First-principles data

When interstitial O near the interface of Al2O3 on cation-terminated In0.5Ga0.5As(001) (9.0 Å into the In0.5Ga0.5As from interface 2, the lower cation-terminated (001) face of In0.5Ga0.5As against Al2O3, bonded to 1 As + 1 Ga at charge 0, bonded to 2 Ga + 2 In at charge -2) is calculated with DFT-HSE06 (remark: one site in one model; one charge is only metastable; its depth differs with its charge; this method missed its lab check), the (0/-2) charge transition level above the VBM of In0.5Ga0.5As is 1.11 eV, the trap depth below the In0.5Ga0.5As conduction band edge, 0/-2 transition is -0.59 eV, the Fermi level above the amorphous Al2O3 VBM at which charge states 0 and -2 have equal formation energy is 2.98 eV and the E_C − E_t (0/-2, a-Al2O3) is 2.45 eV.